Calculated properties

A (10-10) film of ZnO (around 11 angstroms thick, outermost zinc swapped out for copper) was studied in WC (remark: doubtful), where its vacuum work function equals 6.25 eV. As substituting for Se (next to 3 Bi) in a sheet of Bi3SbSe3Te3 (1 in 6) was studied in r2SCAN, where its vacuum work function equals 5.58 eV. Experiment gives Rh (Fm-3m) a work function of 4.76 eV. Within PBE, a (0001) slab of hcp Rh (P6₃/mmc, hexagonal) (4.4 Å thick) is found to have a vacuum work function of 5.15 eV. Within PBE, the (10-10) surface of RuAl2 (P-3m1) (19.8 Å film) is found to have a vacuum work function of 4.26 eV. Within r2SCAN, a (110) slab of AgY (Pm3̄m, cubic) (7.6 Å thick) is found to have a vacuum work function of 3.28 eV. A sheet of WNbTe₄ was studied in PBEsol, where its vacuum work function equals 5.00 eV. Within PBE, a (110) slab of VNbC₂ (P4/mmm, tetragonal) (8.7 Å thick) is found to have a vacuum work function of 3.82 eV. Within PBEsol, a (110) slab of L10 NiFe (P4/mmm, tetragonal) (3.5 Å thick) is found to have a vacuum work function of 4.70 eV. In the lab, Ti2O3 (R-3c) shows a work function of 3.9 eV (single crystal, (10-12) face, UHV cleaved). Within PBE, a (100) slab of Th2S3-type Ti₂O₃ (7.9 Å thick) is found to have a vacuum work function of 4.42 eV. Within PBE, a (112̄0) slab of ordered PbS₀.₅Se₀.₅ (R3̄m, rhombohedral) (6.4 Å thick) is found to have a vacuum work function of 4.14 eV. A (0001) film of Cu (thickness t ≈ 10 Å) was studied in LDA, where its vacuum work function equals 5.19 eV. Within PBE, a (001) slab of FeSi-type RuGe (4.8 Å thick) is found to have a vacuum work function of 4.70 eV. A (110) slab of YInN₂ (P4/mmm, tetragonal) (9.6 Å thick) was studied in PBEsol, where its vacuum work function equals 3.81 eV. In experiments on WSi2 (I4/mmm), the work function is 4.62 eV. Within RPBE, a (0001) slab of hexagonal WSi₂ (P6₂22, hexagonal) (6.6 Å thick) is found to have a vacuum work function of 4.19 eV. The (0001) surface of WRh3 (P63/mmc) (4.3 Å film) was studied in BLYP, where its vacuum work function equals 4.80 eV. Within vdW-DF-C09, a (010) slab of HFeSe₂ (Pnnm, orthorhombic) (5.9 Å thick) is found to have a vacuum work function of 4.88 eV.